MoCl5 (space group Pnna, #52) was studied in r²SCAN+U+rVV10, where its magnetic moment equals 0.00 μ_B/atom.